Calculated properties

When the SrO(100)/TiPtSn(110) heterojunction is calculated with r2SCAN+rVV10 with HSE06 band edges, the valence band offset ΔEv (positive if lower in TiPtSn) is -3.27 eV and the conduction band offset ΔEc (positive if lower in TiPtSn) is 0.295 eV.
When the AgCl(100)/K2Pt(111) heterojunction is calculated with r2SCAN+rVV10 with HSE06 band edges, the valence band offset ΔEv (positive if lower in K2Pt) is -2.07 eV and the conduction band offset ΔEc (positive if lower in K2Pt) is -1.53 eV.
When I4/mmm Cs2HgO2(101) on F-43m GaAs(100), fit 2 is calculated with r2SCAN+rVV10 with HSE06 band edges, the valence band offset ΔEv (positive if lower in GaAs) is -1.26 eV and the conduction band offset ΔEc (positive if lower in GaAs) is 0.842 eV.
We ran r2SCAN+rVV10 with HSE06 band edges on Cmc21 Rb2Se3(010) on Pnma GeSe(001), fit 2 and found that its valence band offset ΔEv (positive if lower in GeSe) is -0.309 eV and its conduction band offset ΔEc (positive if lower in GeSe) is -0.0964 eV.
When the CaF2(111)/MgAl2Se4(0001) heterojunction is calculated with r2SCAN+rVV10 with HSE06 band edges, the valence band offset ΔEv (positive if lower in MgAl2Se4) is -3.94 eV and the conduction band offset ΔEc (positive if lower in MgAl2Se4) is 3.60 eV.
When the rhombohedral MoS2(0001)/InGaAs2(112) [zincblende (110)] heterojunction is calculated with r2SCAN+rVV10 with HSE06 band edges, the valence band offset ΔEv (positive if lower in InGaAs2) is -0.569 eV and the conduction band offset ΔEc (positive if lower in InGaAs2) is 0.283 eV.
When the ZnSe(110)/orthorhombic BaTiO3(010) heterojunction is calculated with r2SCAN+rVV10 with HSE06 band edges, the valence band offset ΔEv (positive if lower in BaTiO3) is 2.65 eV and the conduction band offset ΔEc (positive if lower in BaTiO3) is 1.48 eV.
We ran r2SCAN+rVV10 with HSE06 band edges on the SnSe2(0001)/AlAs(111)A heterojunction and found that its valence band offset ΔEv (positive if lower in AlAs) is -0.101 eV and its conduction band offset ΔEc (positive if lower in AlAs) is -0.812 eV.